Calculated properties

4H-SiC in P63mc, N on C's site next to interstitial H, on the quasi-cubic site of C, net spin 1 μB at charge +1 and 0 μB at charge 0
functional: r²SCAN
remark: one charge is never the lowest (negative U); such values missed their lab check
emission linewidth at 0 K for electron capture by the +1 charge state: 0.54 eV

baddeleyite-type hafnium dioxide, Mo interstitial, spin magnetic moments of 2 and 1 μB in charge states +4 and +3, respectively
functional: DD-r²SCAN
remark: the spin is unsure; an unsure charge correction; such values missed their lab check
emission linewidth at 0 K for electron capture by the +4 charge state: 0.50 eV

α-aluminium oxide in R-3c, rhombohedral, Co interstitial, spin magnetic moments of 3 and 2 μB in charge states +2 and +1, respectively
functional: r²SCAN
remark: such values missed their lab check
emission linewidth at 0 K for electron capture by the +2 charge state: 0.76 eV
PL band width W(0 K) for hole capture by the +1 state: 0.76 eV

wurtzite gallium(III) nitride in P6_3mc, hexagonal, Sr at the Ga position, spin magnetic moments of 1 and 0 μB in charge states 0 and -1, respectively
functional: r²SCAN
remark: such values missed their lab check
emission linewidth at 0 K for electron capture by the 0 charge state: 0.35 eV